Computed values

HgCrSbO$_4$ (Pnma) by r2SCAN -> net magnetic moment μ 0.0 μB per atom
Rb2AgMnF6 (Fm-3m) by vdW-DF-cx -> net magnetic moment μ 0.4 μB per atom
Nd$_2$SbO$_2$ (I4/mmm), (110) biaxial strain, ε = +1% by PBE -> net magnetic moment μ 1.2 μB per atom
Bi2RuFeO6 (R3), +0.8% biaxial strain in the (0001) plane by PBE -> net magnetic moment μ 0.4 μB per atom
Mn$_2$BiAs (P-6m2) by LDA -> net magnetic moment μ 1.5 μB per atom
NiPd (R-3m) by PBEsol (remark: doubtful) -> net magnetic moment μ 0.5 μB per atom
Co$_5$AgCu$_2$ (Pm), (100) biaxial strain, ε = +1.6% by PBE -> net magnetic moment μ 1.1 μB per atom
Ag$_2$PdCoF$_7$ (Imma) by PBE+U -> net magnetic moment μ 0.2 μB per atom
HgMn$_5$Se$_2$Te$_4$ (P3m1) by PBEsol -> net magnetic moment μ 2.0 μB per atom
Zr$_4$CoPt$_{15}$ (P4/mmm) by PBE -> net magnetic moment μ 0.1 μB per atom
GdIr$_3$ (R-3m) by SCAN -> net magnetic moment μ 1.7 μB per atom
Bi$_2$Mn$_4$O$_{11}$ (C2/m) by r2SCAN -> net magnetic moment μ 0.0 μB per atom
Sr2RuNbO6 (C2/m) by r2SCAN -> net magnetic moment μ 0.1 μB per atom
CoCu (P-3m1) by LDA -> net magnetic moment μ 0.8 μB per atom
Mg$_7$Mn (Fm-3m) by PBE (remark: not the ground state) -> net magnetic moment μ 0.5 μB per atom
NiAl2O4 (Fd-3m), +1.5% uniaxial strain along [110] by PBEsol -> net magnetic moment μ 0.3 μB per atom